Simulation summary

PBEsol at r²SCAN's lattice predicts that a phosphorus atom occupying a carbon lattice site paired with a vanadium atom occupying a silicon lattice site in 4H-SiC (4H, q = +1, Cs (nearly C_3v)) has a mean separation of the defect's phosphorus atom from 3 neighbouring silicon atoms of 2.176 Å.